First-principles data

DFT-r2SCAN predicts that La₂InSi (Amm2) has a shear modulus of 36.3 GPa, a Young's modulus of 90.3 GPa, a Poisson ratio of 0.25, a density of 5.91 g/cm³, a hydrostatic bulk modulus of 59.2 GPa and a universal anisotropy index of 0.43.
DFT-r2SCAN predicts that La5Pd2O12 (C2/m) has a shear modulus of 51.9 GPa, a Young's modulus of 138 GPa, a Poisson ratio of 0.33, a density of 6.27 g/cm³, a hydrostatic bulk modulus of 134 GPa and a universal anisotropy index of 0.20.
DFT-r2SCAN gives Pd₃CuAl₂ (P4/mmm) a shear modulus of 38.6 GPa, a Young's modulus of 108 GPa, a Poisson ratio of 0.40, a density of 8.75 g/cm³, a hydrostatic bulk modulus of 171 GPa and a universal anisotropy index of 11.
DFT-r2SCAN predicts that TaNbWMo (F-43m) has a shear modulus of 77.0 GPa, a Young's modulus of 209 GPa, a Poisson ratio of 0.36, a density of 13.7 g/cm³, a hydrostatic bulk modulus of 241 GPa and a universal anisotropy index of 0.51. As measured, TaNbWMo (Im-3m) has a Young's modulus of 220 GPa. As measured, TaNbWMo (bcc, Im-3m) has a density of 13.7 g/cm³.